Within HSE06, Ti$_3$NbO$_8$ (Cmmm) is found to have a magnetic moment of 0.08 μB per atom.